r2SCAN+rVV10 predicts that InCdAgS₃ in Cc, No. 9 has a density of 4.86 g/cm³, an energy above competing phases of 17 meV/atom and a cohesive energy of 3.35 eV/atom. DFT-r2SCAN predicts that LaZnIn in P63/mmc has a density of 6.77 g/cm³, an energy above competing phases of 40 meV/atom and a states at Fermi level of 0.46 per eV per atom. r2SCAN+rVV10 gives ZnMg₂Te₃ in Cc, No. 9 a density of 4.35 g/cm³, an energy above competing phases of 14 meV/atom and a cohesive energy of 2.97 eV/atom. DFT-r2SCAN gives Ti₃CBi in Cmcm, No. 63 a density of 7.49 g/cm³, an energy above competing phases of -9 meV/atom, a cohesive energy of 5.38 eV/atom and a states at Fermi level of 0.57 per eV per atom. r2SCAN+rVV10 gives Ge₂TeS in P2₁/m, No. 11 a density of 5.10 g/cm³, an energy above competing phases of 75 meV/atom and a cohesive energy of 3.53 eV/atom. DFT-r2SCAN gives Ti₆Ba₂O₁₃ in C2/m, No. 12 a density of 4.79 g/cm³, an energy above competing phases of -9 meV/atom and a cohesive energy of 6.65 eV/atom. DFT-r2SCAN gives Ni₂Y₃Si₂ in Pbcm, No. 57 a density of 5.51 g/cm³, an energy above competing phases of 21 meV/atom, a cohesive energy of 5.17 eV/atom and a states at Fermi level of 0.53 per eV per atom. DFT-r2SCAN gives YSb₃Te₆ in R3m, No. 160 a density of 5.90 g/cm³, an energy above competing phases of 15 meV/atom and a cohesive energy of 3.04 eV/atom. DFT-PBEsol predicts that Ni3Sn4 in C2/m has a density of 8.84 g/cm³, an energy above competing phases of -15 meV/atom and a states at Fermi level of 0.40 per eV per atom. Experiment gives Ni3Sn4 (C2/m) a density of 8.65 g/cm³ (298 K). OFR2 gives Ag₂Pt in P3̄m1, No. 164 a density of 14.24 g/cm³ and a states at Fermi level of 0.36 per eV per atom. DFT-r2SCAN gives Sr2Cu3O5 in Cmmm a density of 5.63 g/cm³, an energy above competing phases of 7 meV/atom and a cohesive energy of 4.65 eV/atom. DFT-r2SCAN gives Sc₂BiO₂ in I4/mmm, No. 139 a density of 6.42 g/cm³, an energy above competing phases of 22 meV/atom, a cohesive energy of 5.98 eV/atom and a states at Fermi level of 0.11 per eV per atom.